Simulation summary

Crystal, Case, Functional, Mean length of its H-W bonds to the surface (before the kick) [Å], Bader charge of the kicked H (before the kick) [e], Mean Bader charge of the W bonded to it (before the kick) [e]
H-modified W(110) (3.5 H nm⁻² added to the bare surface), "recoil ejection of H from the surface, kick along the outward normal to the H atom, which has 3 H-W bonds to the surface and is outermost, 0.85 nm² cell at 0 K", r2SCAN, 1.99, -0.45, 0.08